DFT results

PET-OMAD-S (machine-learned potential) run on CaPd2GeSi (I4mm), Sn substituting for Si, 1 in 5 finished: substitutional energy = 0.56 eV
GGA-PBEsol run on 4H-ZnS (P63mc), Cr substituting for Zn (site 1 of 2), 1 in 16 finished: substitutional energy = 1.67 eV
HSE run on Ru2Co3NiAl6 (Pmmm), gallium atom occupying an aluminum lattice site (next to 6 Al, 4 Co, 2 Ni and 2 Ru), substituted fraction x = 1/12 (remark: doubtful: it includes the strain energy of another functional's geometry) finished: substitutional energy = -0.15 eV
HSE run on GaAl4P2As3 (Cm), germanium atom occupying an aluminum lattice site (site 3 of 4), substituted fraction x = 1/12 (remark: doubtful: it includes the strain energy of another functional's geometry) finished: substitutional energy = 2.37 eV
r²SCAN run on Na3InP2 (P21/c), Ge substituting for In (site 1 of 2), 1 in 8 (remark: doubtful) finished: substitutional energy = 1.23 eV
r²SCAN run on MgYPd2 (P4/mmm), tin atom occupying a magnesium lattice site, substituted fraction x = 1/8 finished: substitutional energy = 0.19 eV
GAM run on Cu2HgSiSe2Te2 (C2), arsenic atom occupying a selenium lattice site, substituted fraction x = 1/8 finished: substitutional energy = 0.93 eV
r2SCAN+SOC run on HfAu2Al (Fm-3m), zinc atom occupying a gold lattice site, substituted fraction x = 1/16 (remark: doubtful) finished: substitutional energy = 0.87 eV
optB88-vdW run on Zr3PtPd2Al3 (P31m), Au substituting for Pd, 1 in 6 (remark: doubtful: it includes the strain energy of another functional's geometry) finished: substitutional energy = 0.16 eV
GGA-PBEsol run on WPt6Cu (P4/mmm), palladium atom occupying a platinum lattice site (next to 4 Cu and 8 Pt), substituted fraction x = 1/24 finished: substitutional energy = 0.01 eV
r²SCAN run on Ga7Te10 (R32), lithium atom occupying a gallium lattice site (site 2 of 3), substituted fraction x = 1/14 finished: substitutional energy = -0.75 eV
MACE-MPA-0 (machine-learned potential) run on Ca2Nb3O8 (C2/m), Ta substituting for Nb (site 2 of 2), 1 in 6 finished: substitutional energy = -0.74 eV
MS0 run on B1 TiC, chlorine atom occupying a carbon lattice site, substituted fraction x = 1/27 (remark: doubtful: it includes the strain energy of another functional's geometry) finished: substitutional energy = 0.85 eV
r²SCAN run on Sc3In2AlN6 (P2/m), silicon atom occupying an indium lattice site, substituted fraction x = 1/4 finished: substitutional energy = -0.37 eV
HSE run on NaCaLaF6 (P3), yttrium atom occupying a lanthanum lattice site, substituted fraction x = 1/6 finished: substitutional energy = -0.03 eV
r²SCAN run on Y2Zn2In (P4/mbm), scandium atom occupying an yttrium lattice site, substituted fraction x = 1/12 finished: substitutional energy = 0.27 eV
GGA-PBEsol run on SnGe8Si3 (P3m1), phosphorus atom occupying a germanium lattice site (site 1 of 8), substituted fraction x = 1/32 finished: substitutional energy = 0.31 eV
MS-PBEl run on Li2CaHfF8 (I-4), Se substituting for F (next to 1 Hf and 1 Li), 1 in 32 (remark: doubtful: it includes the strain energy of another functional's geometry) finished: substitutional energy = 6.65 eV
HSE run on TaW2Mo (P4/mmm), niobium atom occupying a tantalum lattice site, substituted fraction x = 1/8 finished: substitutional energy = 0.17 eV
PET-OMat-S (machine-learned potential) run on tetragonal Pt2Si, magnesium atom occupying a silicon lattice site, substituted fraction x = 1/8 finished: substitutional energy = 0.36 eV
GGA-PBEsol run on Mn13Si3 (Pm-3m), magnesium atom occupying a manganese lattice site (site 2 of 4), substituted fraction x = 1/26 (remark: doubtful) finished: substitutional energy = 1.47 eV
GGA-PBEsol run on Mg3Ir2ZnSi2 (P3m1), copper atom occupying a magnesium lattice site (next to 4 Ir, 4 Mg and 3 Si), substituted fraction x = 1/12 finished: substitutional energy = 0.58 eV
LDA run on MgAg2GeS4 (Pmn21), Sb substituting for Ge, 1 in 4 (remark: doubtful: it includes the strain energy of another functional's geometry) finished: substitutional energy = 1.50 eV
r²SCAN run on AlB2 (P6/mmm), Ag substituting for Al, 1 in 24 (remark: doubtful) finished: substitutional energy = 2.02 eV